Computed values

HfZrO₄ (space group Pc), Ta–O defect pair (Ta_Hf–Oᵢ), polar orthorhombic phase, Hf and Zr in alternate (001) planes, charge -1, atom: Ta with 8 O at 1.96 to 2.29 Å, part of the defect
functional: PBEsol ΔSCF on r²SCAN geometries
remark: such values missed their lab check, which had only other elements; the frozen core may make Ta's shifts 10 to 20% too large
ΔEB(Ta 4f) relative to Ta_Hf (q = +1): -0.47 eV